When TiTaB3 in Cmcm, no. 63 is calculated with r²SCAN+SOC, the D(E) averaged from about 0.4 eV below to about 0.4 eV above EF is 0.171 states/eV per atom. When the (101) V2Mn3Al surface in P4/mmm, no. 123 (8.2 Å slab) is calculated with DFT (PBEsol) (remark: doubtful), the surface energy γ is 3.1 J m⁻². When Cd4ZnSe5 in R3m, no. 160 is calculated with PET-OMat-S (machine-learned potential), the K0 is 46 GPa. We ran DFT (r2SCAN) on an Y substitutional (site 2 of 2) in Np in P4/nmm, no. 129 (1 in every 32 substituted) and found that its unit-cell edge length a is 4.597 Å, its unit-cell parameter c is 3.491 Å, its average distance from the impurity site to the 4 nearest atoms is 2.859 Å and its ΔV/V (per-atom volumes) is 1.627 %. We ran hybrid DFT (HSE06) on a (110) thin film of Mg2Sc2MnS6 (thickness t ≈ 10 Å (ordered-cell indices), O substitution at the outermost S sites) and found that its maximum site-projected spin moment is 4.480 Bohr magnetons. When V substituting for Hf (site 2 of 2) in Hf5NbN6 in R32 (1 in 20) is calculated with DFT (r2SCAN), the D(E) averaged from about 0.4 eV below to about 0.4 eV above EF is 0.295 states/eV per atom. When a free-standing 2D crystal of 16H polytype of CdI2 in P63mc, no. 186 (2-layer) is calculated with r²SCAN+D3(BJ), the E_vac − E_VBM is 6.6 eV. We ran hybrid DFT (HSE06) on Ga incorporated on the Cd sublattice in MgCd2HgTe4 in Amm2, no. 38 (1 in every 8 substituted) (remark: doubtful: it includes the strain energy of another functional's geometry) and found that its substitution energy E_sub is 1.2 eV. When Ga incorporated on the Hg sublattice (site 2 of 2) in CdHg3Te4 in P-4m2, no. 115 (1 in every 12 substituted) is calculated with DFT (r2SCAN), the substitution energy E_sub is 0.1 eV. We ran DFT (r2SCAN) on Ti3VCo4 in P4/mmm and found that its D(E) averaged from about 0.2 eV below to about 0.2 eV above EF is 0.529 states/eV per atom, its spin polarization near EF is 64.75 % and its maximum site-projected spin moment is 1.459 Bohr magnetons. We ran PBEsol+D3(BJ)-ATM on a (001) thin film of TaPt2 (t_film ≈ 8 Å, surface ∥ parent {11-20}_hex, Al replacing the outermost Ta) and found that its D(E) averaged from about 0.2 eV below to about 0.2 eV above EF is 0.594 states/eV per atom. When a neutral vacancy on the Al sublattice (8-fold site) in RuCu2Al3 in P4/mmm, no. 123 (calculated in a cell of 24 atoms) is calculated with r²SCAN+SOC (remark: doubtful), the D(E) averaged from about 0.4 eV below to about 0.4 eV above EF is 0.268 states/eV per atom. When a sheet of CaSn2S5 in Pmmn (2 layers) is calculated with r²SCAN+rVV10, the calculated smallest direct gap is 1.669 eV. When LaAg2AlIn in P4/mmm is calculated with MACE-MPA-0 (machine-learned potential) (remark: doubtful: it relaxed to a cell whose proportions differ from the given one's by over 8%), the formation enthalpy is -0.3 eV atom⁻¹. When the (11-20) CaAuP surface in P63/mmc, no. 194 (4.2 Å slab) is calculated with DFT (r2SCAN), the surface energy γ is 1.0 J m⁻². When a neutral vacancy on the As sublattice (next to 6 Hf) in Hf3VC2As2 in P3m1, no. 156 (32-site supercell, all Δμ = 0 relative to the elemental phases) is calculated with hybrid DFT (HSE06) (remark: doubtful: it includes the strain energy of another functional's geometry), the formation energy E_f is 2.4 eV.